Calculated properties

* FeCo2B (No. 62): r2SCAN electronic DOS in a window of about ±0.4 eV centered on the Fermi energy 0.650 states/eV per atom, DOS spin polarization near E_F -56.94 %, largest local spin magnetic moment μ_spin 2.856 μB
* Zr2Pb2S7Se (No. 8), 4 GPa: MS0 electronic DOS in a window of about ±0.4 eV centered on the Fermi energy 0.191 states/eV per atom
* Ca2ScFe3O8 (No. 8): PBEsol electronic DOS in a window of about ±0.4 eV centered on the Fermi energy 0.533 states/eV per atom, DOS spin polarization near E_F -49.38 %, largest local spin magnetic moment μ_spin 3.474 μB
* FeIr2Zn (No. 123), under biaxial strain of +2% in the (001) plane: PBEsol electronic DOS in a window of about ±0.4 eV centered on the Fermi energy 0.888 states/eV per atom, largest local spin magnetic moment μ_spin 2.406 μB, orbital magnetic moment of the most magnetic element 0.089 μB, energy relative to the unstrained structure 6.874 meV/atom, average in-plane normal stress (+ tensile, − compressive) 4.016 GPa
* Ni8B3C (No. 89), under biaxial strain of +1.2% in the (110) plane: PBEsol electronic DOS in a window of about ±0.4 eV centered on the Fermi energy 0.629 states/eV per atom, energy relative to the unstrained structure 3.391 meV/atom, average in-plane normal stress (+ tensile, − compressive) 5.309 GPa
* Fe3Mn2Pt4Ni3 (No. 10): r2SCAN (remark: doubtful) electronic DOS in a window of about ±0.4 eV centered on the Fermi energy 0.603 states/eV per atom, DOS spin polarization near E_F -21.83 %, largest local spin magnetic moment μ_spin 3.691 μB
* NiSn4 (No. 152), with the lattice vectors of IrSn4: HSE06 electronic DOS in a window of about ±0.4 eV centered on the Fermi energy 0.363 states/eV per atom
* C12H12Cl4AuN2 (No. 2): rVV10 electronic DOS in a window of about ±0.4 eV centered on the Fermi energy 0.112 states/eV per atom
* PtPdSi (No. 62): vdW-DF3-opt1 electronic DOS in a window of about ±0.4 eV centered on the Fermi energy 0.186 states/eV per atom
* FeCo6Ga3 (No. 11), uniaxially strained by +3% along [100]: PBEsol electronic DOS in a window of about ±0.4 eV centered on the Fermi energy 0.849 states/eV per atom, DOS spin polarization near E_F -42.24 %, largest local spin magnetic moment μ_spin 2.756 μB, energy relative to the unstrained structure 6.014 meV/atom, tension-positive uniaxial stress 5.481 GPa
* TiFeCoSi (No. 216): OFR2 electronic DOS in a window of about ±0.4 eV centered on the Fermi energy 0.446 states/eV per atom, DOS spin polarization near E_F 92.88 %, largest local spin magnetic moment μ_spin 0.633 μB
* Sr3CoZnO6 (No. 167), ferromagnetically ordered: EV93 electronic DOS in a window of about ±0.4 eV centered on the Fermi energy 0.326 states/eV per atom, DOS spin polarization near E_F -85.41 %, largest local spin magnetic moment μ_spin 0.747 μB
* Ta3WTi2C6 (No. 164): r2SCAN electronic DOS in a window of about ±0.4 eV centered on the Fermi energy 0.315 states/eV per atom
* NbWS3Se (P3m1): rVV10 electronic DOS in a window of about ±0.4 eV centered on the Fermi energy 0.403 states/eV per atom, polycrystalline shear modulus in the Voigt-Reuss-Hill approximation 27.48 GPa, VRH-averaged elastic modulus E 70.68 GPa, elastic constant C11 181.2 GPa, elastic constant C12 54.78 GPa, elastic constant C13 12.16 GPa
* Fe13Ge3 (No. 221): HSEsol electronic DOS in a window of about ±0.4 eV centered on the Fermi energy 0.346 states/eV per atom, DOS spin polarization near E_F -33.07 %, largest local spin magnetic moment μ_spin 3.084 μB
* W3C (No. 62): PBEsol electronic DOS in a window of about ±0.4 eV centered on the Fermi energy 0.435 states/eV per atom